{"formula": "CoNi₂", "sg": "P3̄m1, trigonal", "xc": "BEEF-vdW", "energy of formation [eV per atom]": 0.0}
{"formula": "BeCdSi₂As₄", "sg": "I4̄, tetragonal", "xc": "DFT-LDA", "remark": "doubtful: it includes the strain energy of another functional's geometry", "energy of formation [eV per atom]": -0.1}
{"formula": "Au₂InSn", "sg": "R3m, rhombohedral", "xc": "RPA@r2SCAN", "remark": "doubtful: it includes the strain energy of another functional's geometry", "energy of formation [eV per atom]": -0.1}
{"formula": "HfZr2PtTe8", "sg": "P2/m", "xc": "r2SCAN+D3(BJ)", "energy of formation [eV per atom]": -0.8}
{"formula": "TaPt₇", "sg": "Fm3̄m, cubic", "xc": "MS-B86bl", "energy of formation [eV per atom]": -0.3}
{"formula": "TiPd₆Ge₆", "sg": "P6/mmm, hexagonal", "xc": "r²SCAN", "energy of formation [eV per atom]": -0.3}
{"formula": "BaSrMg₅Cd₅", "sg": "Pmmm, orthorhombic", "xc": "PET-OMat-S (machine-learned potential)", "energy of formation [eV per atom]": -0.2}
{"formula": "TaMn₂Ga", "sg": "P4/mmm, tetragonal", "xc": "r²SCAN", "remark": "doubtful: the run may have ended in a false, metastable or unconverged electronic or spin state", "energy of formation [eV per atom]": -0.1}
{"formula": "RuCo2AgCu4", "sg": "R-3m", "xc": "GGA-PBEsol", "energy of formation [eV per atom]": 0.4}
{"formula": "SrCaNb₂O₆", "sg": "P4/mmm, tetragonal", "xc": "MACE-MPA-0 (machine-learned potential)", "energy of formation [eV per atom]": -2.9}
{"formula": "TaCoPt2Al4", "sg": "P4/mmm", "xc": "DFT-LDA", "energy of formation [eV per atom]": -0.6}
{"formula": "Na₅H₄F", "sg": "R3̄m, rhombohedral", "xc": "PET-MAD-S 1.6 (machine-learned potential)", "energy of formation [eV per atom]": -0.8}
{"formula": "Zr₆TiV₃Ag₂", "sg": "Cmcm, orthorhombic", "xc": "GGA-PBEsol", "remark": "not the ground state; doubtful: the run may have ended in a false, metastable or unconverged electronic or spin state", "energy of formation [eV per atom]": 0.1}
{"formula": "In4NP2As", "sg": "I-42m", "xc": "r²SCAN", "energy of formation [eV per atom]": -0.2}
{"formula": "Ti₃WCu₂", "sg": "P4/mmm, tetragonal", "xc": "TM", "energy of formation [eV per atom]": 0.0}
{"formula": "Na2NiCl5", "sg": "I4mm", "xc": "GGA-PBEsol", "remark": "doubtful: it relaxed to a cell whose proportions differ from the given one's by over 8%", "energy of formation [eV per atom]": -1.1}
{"formula": "ScMn2Ga4", "sg": "I4/mmm", "xc": "AM05", "remark": "doubtful: it includes the strain energy of another functional's geometry", "energy of formation [eV per atom]": -0.3}
{"formula": "Ba₂SnTe₃", "sg": "C2/c, monoclinic", "xc": "r2SCAN-L", "remark": "doubtful: it includes the strain energy of another functional's geometry", "energy of formation [eV per atom]": -1.4}
{"formula": "Ge₂SeTe", "sg": "P4/mmm, tetragonal", "xc": "r²SCAN", "energy of formation [eV per atom]": 0.0}
{"formula": "Fe3Co4Ni5", "sg": "P4/mmm", "xc": "LAK", "remark": "doubtful: it includes the strain energy of another functional's geometry", "energy of formation [eV per atom]": 0.0}
{"formula": "YBi₂Cu₃O₆", "sg": "C2/m, monoclinic", "xc": "r2SCAN-L", "remark": "doubtful: it includes the strain energy of another functional's geometry", "energy of formation [eV per atom]": -1.5}
{"formula": "CuZn2AlTe4", "sg": "Ama2", "xc": "SevenNet-0 (machine-learned potential)", "energy of formation [eV per atom]": -0.4}
{"formula": "Mg₅Zn₂Se₃Te₄", "sg": "R3m, rhombohedral", "xc": "r²SCAN", "energy of formation [eV per atom]": -1.1}
{"formula": "SrNiBr₆", "sg": "R3̄, rhombohedral", "xc": "AM05", "energy of formation [eV per atom]": -1.1}